compound	system	theory	remark	result
amorphous Ni₀.₈Al₀.₂ alloy	-	r²SCAN	a learned potential made the glass; some cells are partly ordered	isochoric specific heat capacity from harmonic phonons at 100 K 0.245 kJ/(kg K); isochoric specific heat capacity from harmonic phonons at 150 K 0.337 kJ/(kg K); isochoric specific heat capacity from harmonic phonons at 200 K 0.387 kJ/(kg K); isochoric specific heat capacity from harmonic phonons at 250 K 0.415 kJ/(kg K); isochoric specific heat capacity from harmonic phonons at 300 K 0.432 kJ/(kg K); isochoric specific heat capacity from harmonic phonons at 400 K 0.450 kJ/(kg K)
a-As₂₄Ge₃₅Se₁₃Te₂₈	-	r²SCAN+rVV10	a learned potential made the glass	mass density (ρ) 5.095 g cm⁻³; Young's modulus of elasticity 27.865 GPa; average CN 2.930; mean bond length ⟨d⟩ 2.544 angstrom; formation energy E_f 0.024 eV/atom
a-Ge₁₈S₂₆Se₂₉Te₂₇	-	r²SCAN+rVV10	a learned potential made the glass	isochoric specific heat capacity from harmonic phonons at 100 K 0.210 kJ/(kg K); isochoric specific heat capacity from harmonic phonons at 150 K 0.252 kJ/(kg K); isochoric specific heat capacity from harmonic phonons at 200 K 0.274 kJ/(kg K); isochoric specific heat capacity from harmonic phonons at 250 K 0.287 kJ/(kg K); isochoric specific heat capacity from harmonic phonons at 300 K 0.295 kJ/(kg K); isochoric specific heat capacity from harmonic phonons at 400 K 0.304 kJ/(kg K)
amorphous Ni₇₁P₂₃Si₆ alloy	-	r²SCAN	a learned potential made the glass	mass density (ρ) 7.60 g cm⁻³
a-Si₀.₆₈Ca₀.₂B₀.₁₂OxNy (N/(N+O) = 0.6)	-	r²SCAN+rVV10	a learned potential made the glass	high-frequency relative permittivity (ε_∞) 3.38; static relative permittivity 8.99
a-Si₀.₆₆Ca₀.₃₄OxNy (N/(N+O) = 0.55)	-	r²SCAN with HSE06's shift	a learned potential made the glass	calculated Tauc gap energy E_T 4.904 eV; index of refraction (n) for 633 nm light 1.850
a-Ge₃₈Sb₂₃Se₃₉	-	r²SCAN+rVV10	a learned potential made the glass	isochoric specific heat capacity from harmonic phonons at 500 K 0.284 kJ/(kg K); isochoric specific heat capacity from harmonic phonons at 600 K 0.285 kJ/(kg K)
amorphous Si36Al35Ti22P7 oxide	-	r²SCAN+rVV10	a learned potential made the glass; this method failed its lab check; its conductivities tend to be low	thermal conductivity (Allen-Feldman, 300 K) 0.946 W m⁻¹ K⁻¹; thermal diffusivity D at T = 300 K 0.465 mm²/s
a-Ge₇Sb₃₅Se₅₈	-	r²SCAN+rVV10	a learned potential made the glass	average Z*(Ge) 2.45 e; average Z*(Sb) 2.79 e; average Z*(Se) -1.98 e
a-Si₀.₅₂Y₀.₁₉Ti₀.₁₅Al₀.₁₄O₁.₈₃₅	-	r²SCAN with HSE06's shift	a learned potential made the glass	calculated Tauc gap energy E_T 4.502 eV; index of refraction (n) for 633 nm light 1.722
a-Ge₁₈Sb₁₇Se₆₅	-	r²SCAN with HSE06's shift	a learned potential made the glass; this method failed a lab check: Tauc gap, between like materials	calculated Tauc gap energy E_T 1.629 eV
a-Ta₀.₇₅Ba₀.₁₃Ge₀.₁₂O₂.₂₄₅	-	r²SCAN+rVV10	a learned potential made the glass	minimum thermal conductivity at 300 K (Cahill-Pohl model) 0.70 W m⁻¹ K⁻¹; Cahill–Pohl κ_min(T → ∞) 0.74 W m⁻¹ K⁻¹; longitudinal acoustic velocity 3.79 km s⁻¹; shear-wave velocity V_S 2.04 km s⁻¹
a-Si₄₈Te₅₂	-	r²SCAN+rVV10	a learned potential made the glass	mass density (ρ) 4.10 g cm⁻³
a-Ge₁₇Sb₄₉Te₃₄	-	r²SCAN with HSE06's shift	a learned potential made the glass	index of refraction (n) for 1550 nm light 5.577
a-Si₀.₄N₀.₄O₀.₂	interstitial Au atom	HSE	this method missed its lab check in oxides; a learned potential made the glass	standard deviation over sites of the vertical charge transition level above the VBM, charge +1 to 0 0.60 eV; standard deviation over sites of the vertical charge transition level above the VBM, charge 0 to +1 0.25 eV; standard deviation over sites of the vertical charge transition level above the VBM, charge 0 to -1 0.39 eV; standard deviation over sites of the vertical charge transition level above the VBM, charge -1 to 0 0.51 eV
a-Hf₀.₅₁Al₀.₂₄Sr₀.₁₆Ti₀.₀₉O₁.₇₂	-	r²SCAN	a learned potential made the glass	static relative permittivity 15.554
a-Zr₀.₆₂Hf₀.₃₈OxNy (N/(N+O) = 0.38)	-	r²SCAN+rVV10	a learned potential made the glass; this method failed its lab check; its conductivities tend to be low	vibrational thermal conductivity at 600 K in the Allen–Feldman model 1.06 W m⁻¹ K⁻¹
amorphous Si3N4	As on Si's site, mean over sites	HSE	this method missed its lab check in oxides; a learned potential made the glass	vertical trap level above the valence band edge for q = 0 → +1 0.53 eV; vertical charge transition level below the CBM, charge 0 to +1 3.68 eV; vertical trap level above the valence band edge for q = 0 → -1 3.18 eV; vertical charge transition level below the CBM, charge 0 to -1 1.03 eV; vertical trap level above the valence band edge for q = -1 → 0 0.75 eV; vertical charge transition level below the CBM, charge -1 to 0 3.48 eV
a-Si₀.₇₆Ca₀.₂₄OxNy (N/(N+O) = 0.18)	-	r²SCAN+rVV10	a learned potential made the glass	isochoric specific heat capacity from harmonic phonons at 100 K 0.260 kJ/(kg K); isochoric specific heat capacity from harmonic phonons at 150 K 0.411 kJ/(kg K); isochoric specific heat capacity from harmonic phonons at 200 K 0.535 kJ/(kg K); isochoric specific heat capacity from harmonic phonons at 250 K 0.638 kJ/(kg K); isochoric specific heat capacity from harmonic phonons at 300 K 0.722 kJ/(kg K); isochoric specific heat capacity from harmonic phonons at 400 K 0.848 kJ/(kg K)
a-Si₀.₅₂Al₀.₂₅Zr₀.₂₃O₁.₈₇₅	-	r²SCAN+rVV10	a learned potential made the glass; this method failed its lab check; its conductivities tend to be low	vibrational thermal conductivity at 600 K in the Allen–Feldman model 0.999 W m⁻¹ K⁻¹
a-Ge₁₃S₇.₉Sb₂₁Te₅₈.₁	-	r²SCAN+D3	a learned potential made the glass	calculated E_gap (excl. tail states) 1.022 eV
a-La₀.₅₆Si₀.₄₄OxNy (N/(N+O) = 0.27)	-	r²SCAN	a learned potential made the glass	energy of formation -2.841 eV/atom
a-La₀.₄₉Si₀.₂₃Zr₀.₁₆Sc₀.₁₂O₁.₆₉₅	-	r²SCAN+rVV10	a learned potential made the glass	isochoric specific heat capacity from harmonic phonons at 100 K 0.189 kJ/(kg K); isochoric specific heat capacity from harmonic phonons at 150 K 0.275 kJ/(kg K); isochoric specific heat capacity from harmonic phonons at 200 K 0.339 kJ/(kg K); isochoric specific heat capacity from harmonic phonons at 250 K 0.385 kJ/(kg K); isochoric specific heat capacity from harmonic phonons at 300 K 0.419 kJ/(kg K); isochoric specific heat capacity from harmonic phonons at 400 K 0.464 kJ/(kg K)
a-Ta₀.₈₃Al₀.₁₇O₂.₃₃	-	r²SCAN+rVV10	a learned potential made the glass	isochoric specific heat capacity from harmonic phonons at 100 K 0.132 kJ/(kg K); isochoric specific heat capacity from harmonic phonons at 150 K 0.195 kJ/(kg K); isochoric specific heat capacity from harmonic phonons at 200 K 0.245 kJ/(kg K); isochoric specific heat capacity from harmonic phonons at 250 K 0.283 kJ/(kg K); isochoric specific heat capacity from harmonic phonons at 300 K 0.313 kJ/(kg K); isochoric specific heat capacity from harmonic phonons at 400 K 0.352 kJ/(kg K)
a-As₄₅Ge₁₄S₂₃.₄Te₁₇.₆	-	r²SCAN+D3	a learned potential made the glass	energy of formation 0.004 eV/atom
a-Hf₀.₆₇Zr₀.₂₅Zn₀.₀₈O₁.₉₂	-	r²SCAN+rVV10	a learned potential made the glass	mass density (ρ) 8.15 g cm⁻³
a-Si–C–H (29 at.% Si, 38 at.% C and 33 at.% H, ρ = 2.379 g/cm³)	-	r²SCAN+rVV10	a learned potential made the glass	isochoric specific heat capacity from harmonic phonons at 500 K 1.25 kJ/(kg K); isochoric specific heat capacity from harmonic phonons at 600 K 1.37 kJ/(kg K)
amorphous Si90C10 at 2.368 g/cm³	-	r²SCAN+rVV10	a learned potential made the glass	isochoric specific heat capacity from harmonic phonons at 500 K 0.851 kJ/(kg K); isochoric specific heat capacity from harmonic phonons at 600 K 0.877 kJ/(kg K)
amorphous In66Si22Ge12 oxide	-	r²SCAN+rVV10	a learned potential made the glass	average Z*(Ge) 3.38 e; average Z*(In) 3.23 e; average Z*(O) -1.96 e; average Z*(Si) 3.26 e
a-As₂₁Ga₂₉Ge₁₁Se₃₉	-	r²SCAN+rVV10	a learned potential made the glass; its conductivities tend to be high	minimum thermal conductivity at 300 K (Cahill-Pohl model) 0.44 W m⁻¹ K⁻¹; Cahill–Pohl κ_min(T → ∞) 0.45 W m⁻¹ K⁻¹; longitudinal acoustic velocity 3.30 km s⁻¹; shear-wave velocity V_S 1.87 km s⁻¹
a-Ge₁₅Se₅₀Te₃₅	-	r²SCAN+rVV10	a learned potential made the glass; this method failed its lab check; its conductivities tend to be low	vibrational thermal conductivity at 100 K in the Allen–Feldman model 0.117 W m⁻¹ K⁻¹; vibrational thermal conductivity at 150 K in the Allen–Feldman model 0.121 W m⁻¹ K⁻¹; vibrational thermal conductivity at 200 K in the Allen–Feldman model 0.123 W m⁻¹ K⁻¹; vibrational thermal conductivity at 250 K in the Allen–Feldman model 0.124 W m⁻¹ K⁻¹; vibrational thermal conductivity at 400 K in the Allen–Feldman model 0.125 W m⁻¹ K⁻¹; vibrational thermal conductivity at 500 K in the Allen–Feldman model 0.126 W m⁻¹ K⁻¹
a-Si₀.₇₇Al₀.₂₃OxNy (N/(N+O) = 0.13)	-	r²SCAN	a learned potential made the glass	energy of formation -2.646 eV/atom